DFT results

When Ge2ScInS5 in #156 is calculated with DFT-LDA, the cell volume per atom is 19.9 Å³ per atom.
When ScAl3B2N6 in #156 is calculated with DFT (PBE), the cell volume per atom is 9.7 Å³ per atom.
When HfZr3S8 in #215 is calculated with DFT (PBEsol), the cell volume per atom is 19.9 Å³ per atom.
When Zr2S3Se in #156 is calculated with PBE+D3(BJ) (remark: doubtful), the cell volume per atom is 22.4 Å³ per atom.